DFT results

Q: What does r2SCAN give for nickel replacing calcium in K2NiF4-type C2S (x_Ni = 10%)?
A: The net spin moment of the cell is 2 μB and the largest spin moment on one atom is 1.672 μB.

Q: What does HSE06 give for neutral hydrogen at an interstitial site in 6R-calcium disilicide [#166] (24-site supercell) (remark: doubtful)?
A: The density of states within about 0.4 eV of the Fermi level is 0.193 states/eV per atom.

Q: What does PBEsol give for HfTa2Ge2(100) [#127] (3.5 Å thick film)?
A: The density of states within about 0.2 eV of the Fermi level is 1.321 states/eV per atom.

Q: What does r2SCAN+SOC give for V2WRh [#123]?
A: The calculated band gap is 0.0 eV.

Q: What does r2SCAN give for La2CuAl3 [#194]?
A: The density of states within about 0.4 eV of the Fermi level is 0.509 states/eV per atom.

Q: What does r2SCAN+SOC give for the (110) surface of Mg3La4Ge [P4/mmm] (5.6 Å film)?
A: The density of states within about 0.2 eV of the Fermi level is 1.081 states/eV per atom.

Q: What does LDA give for Hg substituting for In (site 4 of 5) in In7GaP6Sb2 [Cm] (1 in 14) (remark: doubtful: it includes the strain energy of another functional's geometry)?
A: The substitution energy is 1.0 eV.

Task: estimate the r2SCAN+D3(BJ) result for a sheet of ZrSnS4 [#11] (1 monolayer).
Answer: ionization potential 7.0 eV